First-principles data

At the HSE06+D3(BJ) level, Al3GaTe2SeS (Cm) (remark: doubtful) shows a m_e* of 0.37 mₑ.
According to rVV10, HfRuI6 (No. 162) has a m_e* of 0.97 mₑ.
According to GGA-PBEsol, PbSb2O6-type CaSb2O6 (P-31m) (-1.5% biaxial strain in the (0001) plane) has a m_e* of 0.40 mₑ.
At the HSE06 hybrid DFT level, K2HfF4Cl2 (No. 12) shows a m_e* of 2.89 mₑ.
At the GGA-PBEsol level, Ba2SrBr6 (No. 189) shows a m_e* of 0.51 mₑ.
According to vdW-DF, Mg2FeH6 (No. 225) (at 20 GPa) has a m_e* of 0.96 mₑ.
At the HSE06 hybrid DFT level, BeCu2Br4 (No. 121) shows a m_e* of 0.29 mₑ.
According to r2SCAN meta-GGA, SrCaNCl (No. 160) has a m_e* of 0.57 mₑ.
According to r2SCAN meta-GGA, AcScTeO6 (No. 149) has a m_e* of 0.54 mₑ.
At the GGA-PBEsol level, CsRb3HFBr2 (No. 6) shows a m_e* of 0.69 mₑ.
At the r2SCAN meta-GGA level, Zr2Pt2AlSb (No. 122) (remark: doubtful) shows a m_e* of 0.90 mₑ.
At the r2SCAN+rVV10 level, SrCaW2O8 (No. 82) (remark: doubtful) shows a m_e* of 3.48 mₑ.